Q: What does r2SCAN meta-GGA give for LaCu3Zn2 (Cmcm)?
A: The lanthanum 5d occupation number per atom is 2.6, the centre of gravity of the occupied La 5d states with respect to the Fermi energy is -2.30 eV, the lanthanum 4f occupation number per atom is 0.2, the centre of gravity of the occupied La 4f states with respect to the Fermi energy is -1.81 eV, the copper 3d occupation number per atom is 9.8 and the centre of gravity of the occupied Cu 3d states with respect to the Fermi energy is -3.20 eV.

Q: What does r2SCAN meta-GGA give for Cs2K4Be2O5 (C2/m, monoclinic)?
A: The absolute value of eQV_zz/h at the beryllium nucleus is 1.55 MHz and the frequency of the uppermost Be NQR line is 0.781 MHz.

Q: What does r²SCAN+rVV10 shifted to the HSE06 gap give for ordered Rb0.5Na0.5Br (R-3m, rhombohedral)?
A: The RI at 589 nm (polarization ⊥ c) is 1.67 and the n (E ∥ c, λ = 589 nm) is 1.68.

Task: estimate the r2SCAN meta-GGA result for Ru3PdGa4 (Pmmm, orthorhombic).
Answer: formation energy from the elements -0.45 eV/atom

Q: What does r2SCAN meta-GGA give for Sc8GeAs3Te4 (R-3m, rhombohedral)?
A: The reflection dip wavelength λ_dip is 480 nm and the dip reflectance is 34 %.

Task: estimate the r²SCAN+U+rVV10 result for C2H10MoN2O10S2 (C2/c, monoclinic).
Answer: energy separation between the two highest valence bands 0.00 eV

Task: estimate the r²SCAN+rVV10 result for K4Au6S5 (P-62c, hexagonal).
Answer: density-of-states mass of conduction electrons 0.34 mₑ, effective density of states in the conduction band at room temperature 4.9e+18 cm⁻³, ΔE to next CB 1.37 eV, effective mass (holes) 3.7 mₑ, density-of-states mass md* for holes 6.3 mₑ and VB effective density of states at room temperature 4e+20 cm⁻³

Q: What does r2SCAN meta-GGA give for Eu3WO6Cl3 (P63/m, hexagonal)?
A: The oxygen 2p occupation number per atom is 4.8, the occupied O 2p band centre relative to the VBM is -2.41 eV, the chlorine 3p occupation number per atom is 5.4 and the occupied Cl 3p band centre relative to the VBM is -1.56 eV.